We ran r²SCAN+rVV10 on the etch step (*O)3SiF + HF(g) + HF(g) → (*O)2SiF2 + *OH + HF(g) (HF breaking the Si-O back bond, with a second HF as the proton's relay) on fluorine-covered α-cristobalite SiO<sub>2</sub>(101) at 4.9 F atoms/nm² (1.63 nm² supercell) and found that its energy of the highest occupied state of the initial slab, referenced to vacuum is -9.39 eV, its E<sub>LUMO</sub> (slab, before reaction, vs. vacuum) is -2.33 eV and its change Δp in the outward component of the cell's electric dipole moment from the starting surface to the activated complex is 0.01 e Å.
We ran r²SCAN+rVV10 on the etch step (*Si)(*SiH)2SiBr + HF(g) → (*Si)(*SiH)SiBrF + *SiH2 (HF breaking the Si-Si chain bond) on Si(110), with one H on each top Si atom (1.25 nm² cell) (remark: its k-points omit Γ, so the gap may be too wide) and found that its energy of the highest occupied state of the initial slab, referenced to vacuum is -5.47 eV and its E<sub>LUMO</sub> (slab, before reaction, vs. vacuum) is -3.39 eV.